vdW-DF3-opt1 gives tetragonal Pd5 Si2 Y2 in #123 an enthalpy of formation of -0.97 eV per atom.
LDA (VWN) predicts that cubic Cu1 Ge1 Pd2 in #225 (on the lattice of Pd2CuSn) has an average DOS within approximately ±0.2 eV of the Fermi level of 0.622 states/eV per atom and an average Fermi velocity of 5.503 10⁵ m/s.